{"compound": "Mg2Au3Zn3 intermetallic", "space_group": "Amm2", "method": "DFT-PBEsol", "bulk modulus [GPa]": 105}
{"compound": "PdB (palladium boride)", "space_group": "P-3m1", "method": "PET-OMAD-S (machine-learned potential)", "bulk modulus [GPa]": 179}
{"compound": "Ti2AlSi", "space_group": "P4/mmm", "method": "DFT-HSE06", "bulk modulus [GPa]": 140}
{"compound": "NbW2Mo9 intermetallic", "space_group": "Immm", "method": "PET-OMAD-S (machine-learned potential)", "bulk modulus [GPa]": 257}
{"compound": "TiSi2C3", "space_group": "P63mc", "method": "DFT-PBEsol", "bulk modulus [GPa]": 199}
{"compound": "GaB2P2Sb", "space_group": "P3m1", "method": "BEEF-vdW", "bulk modulus [GPa]": 98}
{"compound": "TiMoGeC3", "space_group": "P3m1", "method": "PET-OMat-S (machine-learned potential)", "bulk modulus [GPa]": 162}
{"compound": "MgAu2Ga intermetallic", "space_group": "P4/mmm", "method": "DFT-PBEsol", "bulk modulus [GPa]": 105}
{"compound": "BaLaBS4", "space_group": "C2/m", "method": "DFT-PBEsol", "bulk modulus [GPa]": 47}
{"compound": "Hf3NbCN3", "space_group": "Immm", "method": "DFT-PBEsol", "bulk modulus [GPa]": 286}
{"compound": "FrYS2 (francium yttrium sulfide)", "space_group": "P63/mmc", "method": "DFT-PBEsol", "bulk modulus [GPa]": 46}
{"compound": "Ag2CdGeTe4", "space_group": "I-4", "method": "SevenNet-l3i5 (machine-learned potential)", "bulk modulus [GPa]": 34}
{"compound": "BaSr3Ca4Sb4 (barium strontium calcium antimonide)", "space_group": "Amm2", "method": "PET-OMat-S (machine-learned potential)", "bulk modulus [GPa]": 31}
{"compound": "NiZn2Si (nickel zinc silicide)", "space_group": "I4/mmm", "method": "DFT-PBEsol", "bulk modulus [GPa]": 139}
{"compound": "MgCdZn2Te4", "space_group": "P-4m2", "method": "PET-OMat-S (machine-learned potential)", "bulk modulus [GPa]": 38}
{"compound": "Rh3Zn2In intermetallic", "space_group": "P4/mmm", "method": "PET-OMat-S (machine-learned potential)", "bulk modulus [GPa]": 158}